Calculated properties

When a parallel bilayer of Bi2Te3 in AbCaB BcAbC stacking (atomic planes listed from the bottom, A/B/C for anions and a/b/c for cations) is calculated with optB86b-vdW (remark: not checked against measurements; sensitive to the choice of valence shells), the energy relative to AbCaB CaBcA stacking is 167.80 meV per unit cell and the interlayer spacing between the facing atomic planes is 3.849 Å.